Relaxed structures from a DFT study of a free-standing (011) film of 8 cation layers cut from polar orthorhombic (Pca21) HfO2; polar axis c, 1×2 cell, with 3 × (OH⁻ added on the positive face and H⁺ added on the negative face) per 74 Å² cell

They can include metastable forms, forms that only their symmetry keeps from distorting, and reference structures, such as a clean host or a free molecule. Many lattices were held, and may come from another functional. Learned potentials proposed many of the starting structures, and made any amorphous part.

A film (6 H, 32 Hf and 67 O atoms), relaxed in r2SCAN+rVV10:
105
Lattice="5.2247 0 0 0 14.2169 0 0 0 30.9" pbc="T T F"
H 0.751 13.299 7.007
O 0.261 13.969 7.481
H 3.871 5.386 8.272
H 1.837 5.306 8.538
O 4.804 5.273 8.512
O 2.022 6.064 9.1
O 4.123 8.691 9.108
O 3.93 1.639 9.157
O 1.376 8.88 9.233
Hf 0.146 0.204 9.374
O 1.242 1.972 9.496
Hf 0.181 7.167 9.47
Hf 4.946 3.338 9.663
O 0.85 12.295 9.694
Hf 0.068 10.412 9.797
O 3.467 11.211 9.766
O 3.085 3.799 10.285
Hf 2.796 8.779 10.742
O 3.882 13.935 10.783
O 3.934 6.901 10.896
Hf 2.747 1.659 11.002
O 0.562 4.551 11.01
Hf 2.454 12.395 11.034
O 1.308 0.089 11.182
O 1.254 7.299 11.223
Hf 2.419 5.405 11.262
O 4.526 9.606 11.525
O 1.639 10.386 11.474
O 4.681 2.245 11.629
O 2.037 2.797 12.575
O 3.913 12.095 12.597
Hf 5.034 14.044 12.737
O 3.852 5.188 12.762
Hf 4.995 7.051 12.839
Hf 0.196 3.631 12.947
O 1.308 12.454 12.923
O 3.177 0.539 13.129
O 1.331 5.563 13.118
O 3.19 8.023 13.092
Hf 0.178 10.641 13.064
O 0.654 8.634 13.728
O 0.496 1.183 14.081
Hf 2.425 1.789 14.518
O 3.974 3.405 14.476
O 3.939 10.378 14.509
Hf 2.8 12.292 14.49
Hf 2.785 5.217 14.618
O 1.29 3.728 14.82
Hf 2.449 8.81 14.773
O 1.376 10.733 14.818
O 4.676 13.094 14.758
O 4.56 6.363 14.877
O 1.969 6.864 15.531
O 2.09 13.876 15.472
O 3.889 1.604 16.129
Hf 0.216 0.049 16.183
Hf 5.071 3.418 16.319
O 3.861 8.658 16.37
Hf 5.034 10.512 16.373
O 1.318 1.924 16.485
Hf 0.172 7.084 16.565
O 3.228 11.535 16.576
O 3.281 4.518 16.656
O 1.23 8.977 16.684
O 0.655 5.089 17.225
O 0.625 12.174 17.178
O 3.942 13.961 17.751
Hf 2.803 1.66 17.929
O 1.374 0.092 18.149
O 3.956 6.878 18.144
Hf 2.408 12.406 18.123
Hf 2.769 8.758 18.195
Hf 2.426 5.275 18.306
O 4.62 2.641 18.359
O 4.518 9.95 18.439
O 1.358 7.165 18.476
O 1.964 3.275 18.954
O 1.947 10.466 19.069
Hf 5.055 14.092 19.466
O 3.953 4.992 19.835
O 3.854 12.381 19.845
O 3.283 0.891 19.892
Hf 5.023 6.913 19.966
Hf 0.177 3.409 20.117
O 1.134 12.606 20.121
O 3.31 8.153 20.187
Hf 0.082 10.65 20.153
O 1.286 5.356 20.295
O 0.658 1.314 20.59
O 0.639 8.639 20.751
Hf 2.453 1.539 21.537
Hf 2.614 12.255 21.49
O 3.901 3.036 21.579
Hf 2.783 4.76 21.638
Hf 2.403 9.085 21.715
O 3.836 10.587 21.652
O 1.405 3.29 21.886
O 4.38 6.232 21.923
O 1.312 10.833 21.962
O 2.688 13.984 22.446
H 4.32 6.822 22.685
O 2.61 8.081 23.332
O 2.311 5.482 23.46
H 2.417 7.146 23.586
H 1.556 5.075 23.893

A film (6 H, 32 Hf and 67 O atoms), relaxed in r2SCAN+rVV10:
105
Lattice="5.2247 0 0 0 14.2169 0 0 0 30.6" pbc="T T F"
H 0.764 13.296 7.003
O 0.271 13.969 7.47
H 3.875 5.396 8.261
H 1.84 5.314 8.522
O 4.809 5.282 8.498
O 3.935 1.645 9.136
O 2.025 6.069 9.088
O 4.128 8.701 9.103
O 1.382 8.887 9.23
Hf 0.151 0.209 9.362
O 1.247 1.978 9.475
Hf 0.186 7.176 9.459
Hf 4.951 3.344 9.641
O 0.856 12.304 9.686
Hf 0.072 10.422 9.787
O 3.475 11.227 9.754
O 3.093 3.804 10.266
Hf 2.802 8.786 10.742
O 3.886 13.946 10.772
O 3.938 6.904 10.884
Hf 2.75 1.667 10.98
O 0.568 4.545 10.996
Hf 2.46 12.406 11.026
O 1.315 0.099 11.168
Hf 2.421 5.404 11.248
O 1.258 7.3 11.213
O 4.534 9.621 11.514
O 1.648 10.398 11.469
O 4.685 2.238 11.612
O 2.05 2.8 12.557
O 3.921 12.11 12.591
O 3.856 5.188 12.745
Hf 5.041 14.063 12.728
Hf 4.997 7.057 12.823
Hf 0.203 3.617 12.932
O 1.312 12.471 12.915
O 3.176 0.529 13.133
O 1.329 5.561 13.105
O 3.192 8.046 13.062
Hf 0.184 10.657 13.055
O 0.654 8.645 13.717
O 0.5 1.212 14.056
Hf 2.427 1.783 14.518
O 3.978 3.398 14.459
O 3.947 10.401 14.505
Hf 2.809 12.317 14.481
Hf 2.785 5.217 14.593
O 1.298 3.718 14.809
O 4.55 6.386 14.847
Hf 2.454 8.825 14.751
O 1.387 10.75 14.807
O 4.685 13.119 14.76
O 1.973 6.876 15.504
O 2.09 13.892 15.478
O 3.89 1.595 16.136
Hf 0.221 0.036 16.218
Hf 5.071 3.409 16.298
O 3.86 8.686 16.354
Hf 5.043 10.537 16.366
O 1.311 1.907 16.499
Hf 0.168 7.107 16.525
O 3.277 4.52 16.611
O 3.244 11.573 16.573
O 1.232 8.993 16.661
O 0.638 5.108 17.163
O 0.638 12.201 17.168
O 3.973 13.977 17.809
Hf 2.811 1.664 17.941
O 3.957 6.89 18.105
Hf 2.421 12.395 18.142
O 1.396 0.085 18.228
Hf 2.396 5.269 18.233
Hf 2.768 8.778 18.173
O 4.606 2.711 18.345
O 1.362 7.178 18.438
O 4.521 9.966 18.436
O 1.953 3.274 18.917
O 1.942 10.485 19.021
Hf 5.065 14.09 19.538
O 3.855 5.043 19.822
O 3.347 0.991 19.926
Hf 5.035 6.931 19.908
O 3.811 12.408 19.88
Hf 0.148 3.409 20.123
O 1.185 5.308 20.158
O 3.314 8.157 20.168
Hf 0.099 10.578 20.184
O 1.087 12.559 20.218
O 0.695 1.362 20.634
O 0.643 8.612 20.716
Hf 2.734 4.951 21.526
Hf 2.609 12.191 21.523
Hf 2.497 1.616 21.565
O 3.913 3.155 21.609
O 3.834 10.522 21.619
Hf 2.455 8.892 21.804
O 1.457 3.424 21.9
O 4.457 6.242 21.967
O 1.372 10.674 22.008
O 1.913 6.714 22.383
O 2.719 13.991 22.392
H 0.949 6.557 22.461
H 4.22 6.951 22.618
O 3.598 8.41 23.402
H 4.261 9.081 23.597

A film (6 H, 32 Hf and 67 O atoms), relaxed in r2SCAN+rVV10:
105
Lattice="5.2247 0 0 0 14.2169 0 0 0 30.5" pbc="T T F"
H 0.733 13.319 7.01
O 0.256 14.036 7.425
O 4.778 5.405 8.447
H 2.71 5.82 8.508
H 2.965 11.188 8.739
O 3.991 1.798 9.043
O 4.146 8.736 9.117
O 2.073 6.106 9.178
O 1.435 8.914 9.19
Hf 0.141 0.335 9.301
Hf 4.982 3.61 9.329
O 1.245 2.09 9.376
Hf 0.176 7.112 9.356
O 3.545 11.466 9.454
O 0.917 12.294 9.602
Hf 0.166 10.379 9.768
O 3.27 3.792 10.371
O 3.822 14.037 10.665
Hf 2.763 1.762 10.812
Hf 2.814 8.684 10.774
O 0.645 4.345 10.933
O 4 6.874 10.87
Hf 2.407 12.523 11.034
O 1.329 0.148 11.07
Hf 2.428 5.42 11.218
O 1.233 7.263 11.177
O 4.441 9.789 11.424
O 1.676 10.429 11.354
O 4.585 1.914 11.949
O 3.973 12.2 12.471
O 1.979 2.531 12.563
O 3.857 5.139 12.703
Hf 5.013 14.137 12.672
Hf 5.012 7.023 12.82
O 1.302 12.527 12.841
Hf 0.182 3.561 12.88
O 3.196 8.042 12.949
O 1.333 5.491 13.024
Hf 0.169 10.714 13.02
O 3.205 0.145 13.591
O 0.658 8.68 13.563
O 0.6 0.818 14.261
O 3.978 3.337 14.413
O 3.886 10.392 14.358
Hf 2.827 12.34 14.489
Hf 2.438 1.764 14.561
Hf 2.784 5.195 14.569
O 1.27 3.655 14.717
Hf 2.443 8.854 14.685
O 1.388 10.759 14.717
O 4.543 6.362 14.782
O 4.749 12.667 15.078
O 1.946 6.874 15.367
O 2.118 13.513 15.922
O 3.893 1.55 16.112
O 3.891 8.667 16.225
Hf 5.071 3.381 16.284
Hf 5.027 10.59 16.313
Hf 0.218 14.145 16.273
O 1.344 1.873 16.439
O 3.266 4.494 16.539
Hf 0.167 7.137 16.477
O 1.236 9.002 16.541
O 3.128 11.223 16.681
O 0.653 5.097 17.061
O 0.504 12.095 17.449
O 3.953 13.971 17.812
Hf 2.808 1.649 17.931
O 3.936 6.87 18.003
Hf 2.782 8.827 18.09
Hf 2.403 12.397 18.071
O 1.342 0.121 18.237
Hf 2.389 5.282 18.183
O 4.605 2.717 18.288
O 1.349 7.188 18.335
O 4.596 9.789 18.406
O 1.941 3.272 18.854
O 1.981 10.442 19.07
Hf 5.052 14.054 19.547
O 3.856 5.034 19.749
Hf 5.017 6.947 19.832
O 3.79 12.368 19.818
O 3.346 1 19.899
Hf 0.146 3.409 20.091
O 1.187 5.318 20.077
O 3.274 8.097 20.086
Hf 0.114 10.562 20.115
O 1.083 12.551 20.223
O 0.685 1.358 20.618
O 0.622 8.58 20.693
Hf 2.49 1.606 21.538
Hf 2.734 4.958 21.46
Hf 2.618 12.149 21.485
O 3.904 3.159 21.563
O 3.845 10.485 21.557
Hf 2.455 8.868 21.733
O 1.45 3.435 21.838
O 4.459 6.233 21.889
O 1.375 10.641 21.972
O 1.91 6.691 22.34
O 2.746 13.972 22.335
H 0.945 6.539 22.4
H 4.228 6.946 22.541
O 3.612 8.376 23.321
H 4.283 9.046 23.49

A film (6 H, 32 Hf and 67 O atoms), relaxed in r2SCAN+rVV10:
105
Lattice="5.2247 0 0 0 14.2169 0 0 0 30.5" pbc="T T F"
H 0.72 6.222 7.008
O 0.238 6.933 7.428
O 4.772 12.522 8.451
H 2.704 12.938 8.511
H 2.959 4.088 8.742
O 3.985 8.915 9.046
O 4.14 1.637 9.122
O 1.429 1.815 9.195
O 2.067 13.223 9.182
Hf 0.133 7.45 9.304
Hf 4.976 10.726 9.333
Hf 0.17 0.012 9.36
O 1.238 9.205 9.378
O 3.539 4.368 9.457
O 0.911 5.195 9.606
Hf 0.159 3.28 9.772
O 3.264 10.909 10.375
O 3.815 6.938 10.669
Hf 2.808 1.584 10.778
Hf 2.756 8.879 10.815
O 0.64 11.461 10.936
O 3.995 13.992 10.873
Hf 2.401 5.423 11.038
O 1.323 7.265 11.074
O 1.227 0.163 11.181
Hf 2.423 12.538 11.222
O 4.434 2.691 11.428
O 1.67 3.33 11.357
O 4.578 9.031 11.955
O 3.968 5.102 12.476
O 1.971 9.646 12.567
Hf 5.007 7.038 12.675
O 3.851 12.255 12.706
O 1.297 5.427 12.846
Hf 5.006 14.14 12.825
Hf 0.176 10.679 12.884
O 3.19 0.943 12.953
Hf 0.163 3.614 13.025
O 1.327 12.607 13.027
O 0.653 1.58 13.566
O 3.203 7.259 13.603
O 0.598 7.925 14.268
O 3.879 3.292 14.362
O 3.973 10.454 14.416
Hf 2.821 5.239 14.493
Hf 2.432 8.883 14.565
Hf 2.778 12.312 14.574
Hf 2.437 1.755 14.69
O 1.382 3.659 14.721
O 1.264 10.771 14.72
O 4.538 13.478 14.785
O 4.739 5.558 15.097
O 1.94 13.991 15.369
O 2.11 6.397 15.936
O 3.886 8.665 16.115
O 3.888 1.565 16.227
Hf 5.021 3.49 16.321
Hf 0.212 7.043 16.28
Hf 5.065 10.497 16.289
O 1.339 8.988 16.441
Hf 0.162 0.037 16.482
O 1.231 1.902 16.544
O 3.26 11.61 16.542
O 3.119 4.105 16.698
O 0.647 12.213 17.064
O 0.495 4.99 17.466
O 3.946 6.87 17.817
Hf 2.803 8.765 17.935
O 3.929 13.986 18.006
Hf 2.777 1.729 18.094
Hf 2.396 5.294 18.078
O 1.334 7.238 18.242
Hf 2.383 12.399 18.187
O 1.343 0.088 18.338
O 4.599 9.832 18.291
O 4.595 2.68 18.414
O 1.935 10.388 18.857
O 1.977 3.339 19.083
Hf 5.046 6.952 19.552
O 3.785 5.266 19.823
O 3.851 12.149 19.752
Hf 5.011 14.065 19.836
O 3.34 8.116 19.903
O 3.267 0.994 20.09
Hf 0.109 3.461 20.121
Hf 0.141 10.525 20.095
O 1.182 12.434 20.08
O 1.078 5.451 20.23
O 0.679 8.473 20.622
O 0.615 1.479 20.701
Hf 2.613 5.047 21.491
Hf 2.484 8.722 21.542
Hf 2.728 12.075 21.463
O 3.84 3.384 21.563
O 3.898 10.274 21.566
Hf 2.449 1.767 21.737
O 1.444 10.551 21.842
O 4.453 13.348 21.892
O 1.369 3.54 21.978
O 2.741 6.872 22.339
O 1.905 13.806 22.344
H 0.94 13.654 22.404
H 4.222 14.062 22.544
O 3.608 1.273 23.324
H 4.279 1.943 23.492
